DFT results

RPBE run on (100) ZnBa4O surface [Cmcm] (remark: on (100), N next to Ba, H to Ba and Zn) finished: RPBE activation energy for NH3 dissociation from the gas phase = 0.66 eV, RPBE activation energy for NH3* dissociation = 1.07 eV, transition-state energy E_TS for dissociative adsorption of NH3 with the RPBE functional = 0.66 eV, E_ads(dissociated NH3, adjacent fragments, RPBE) = -0.92 eV
RPBE run on Zr4SiC2 [P63/mmc], (0001) surface (remark: on (0001), with the saddle 0.17 eV below the gas) finished: RPBE activation energy for NH3 dissociation from the gas phase = 0.00 eV
RPBE run on Gd3Hg5 [Cmcm], (111) surface (remark: on (111), N next to Gd, H to Gd and Hg) finished: RPBE activation energy for NH3 dissociation from the gas phase = 0.32 eV, RPBE activation energy for NH3* dissociation = 1.08 eV, transition-state energy E_TS for dissociative adsorption of NH3 with the RPBE functional = 0.32 eV
RPBE run on (101) Nb4TiC4 surface [C2/m] (remark: on (101), next to Nb) finished: RPBE activation energy for NH3 dissociation from the gas phase = 0.05 eV, RPBE activation energy for NH3* dissociation = 0.68 eV, transition-state energy E_TS for dissociative adsorption of NH3 with the RPBE functional = 0.052 eV, E_ads(dissociated NH3, adjacent fragments, RPBE) = -2.57 eV
RPBE run on (131) Sc3SiTe2 surface [C2/m] (remark: on (131), N next to Sc, H to Sc and Si) finished: RPBE activation energy for NH3 dissociation from the gas phase = 0.34 eV, RPBE activation energy for NH3* dissociation = 1.10 eV, transition-state energy E_TS for dissociative adsorption of NH3 with the RPBE functional = 0.336 eV, E_ads(dissociated NH3, adjacent fragments, RPBE) = -0.23 eV
RPBE run on Sc5TiN6 [C2/m], (131) surface (remark: on (131), N next to Sc, H to N and Sc) finished: RPBE activation energy for NH3 dissociation from the gas phase = 0.29 eV, RPBE activation energy for NH3* dissociation = 0.66 eV, transition-state energy E_TS for dissociative adsorption of NH3 with the RPBE functional = 0.292 eV
RPBE run on (011) Sn4Tb3Li4 surface [Immm] (remark: on (011), N next to Tb, H to Sn and Tb) finished: RPBE activation energy for NH3 dissociation from the gas phase = 0.24 eV, RPBE activation energy for NH3* dissociation = 1.04 eV, transition-state energy E_TS for dissociative adsorption of NH3 with the RPBE functional = 0.244 eV